Computed values

ThHfF8 (I-4m2) by CAM-B3LYP+SOC => elastic tensor component C33 43.18 GPa, elastic tensor component C44 16.66 GPa, Poisson's ratio (Voigt–Reuss–Hill average) 0.326, longitudinal wave speed cL in a polycrystal 3.816 km s⁻¹, polycrystalline shear wave velocity 1.941 km s⁻¹, Debye temperature derived from elastic moduli 267.5 K
TiMoRu6 (P4/mmm) by DFT (PBEsol) => elastic tensor component C33 424.5 GPa, elastic tensor component C44 183.6 GPa, Poisson's ratio (Voigt–Reuss–Hill average) 0.291, longitudinal wave speed cL in a polycrystal 6.602 km s⁻¹, polycrystalline shear wave velocity 3.586 km s⁻¹, Debye temperature derived from elastic moduli 496.5 K